## Sn31Au3Ba4 [R3m]
r2SCAN meta-GGA results
E_f: -0.21 eV per atom

## TaHfONSe2 [P21]
r2SCAN+rVV10 results
E_f: -1.79 eV per atom

## PdGe [Cmcm]
r2SCAN meta-GGA results
E_f: -0.23 eV per atom

## ScHf3B2BiS [P3m1]
r2SCAN meta-GGA results
E_f: -0.94 eV per atom